DFT results

rev-vdW-DF2 with spin-orbit coupling run on 3-ML H-MoTe2 with AbA/CaC/AbA interlayer registry, stacking listed bottom to top, anions in uppercase, symmetric dual-gate doping, electronic temperature 300 K, fixed atomic positions (remark: not checked against measurements; rough if the carriers fill a light pocket) finished: Fermi level measured upward from the valence band edge for a 2D hole concentration of 3×10¹³ cm⁻² = -38 meV, Fermi level measured upward from the valence band edge for a 2D hole concentration of 1×10¹³ cm⁻² = 3 meV, Fermi level measured upward from the valence band edge for a 2D hole concentration of 0.3×10¹³ cm⁻² = 38 meV, Fermi level (CBM set to zero) when doped with 0.3×10¹³ electrons per square centimetre = -65 meV, Fermi level (CBM set to zero) when doped with 1×10¹³ electrons per square centimetre = -32 meV, Fermi level (CBM set to zero) when doped with 3×10¹³ electrons per square centimetre = 4 meV
rev-vdW-DF2 run on Ab Bc-stacked BN bilayer at 0° twist, stacking listed bottom to top, anions in uppercase, symmetric dual-gate doping, electronic temperature 300 K, fixed atomic positions (remark: not checked against measurements; rough if the carriers fill a light pocket) finished: Fermi level measured upward from the valence band edge for a 2D hole concentration of 3×10¹³ cm⁻² = 2 meV, Fermi level measured upward from the valence band edge for a 2D hole concentration of 1×10¹³ cm⁻² = 28 meV, Fermi level measured upward from the valence band edge for a 2D hole concentration of 0.3×10¹³ cm⁻² = 56 meV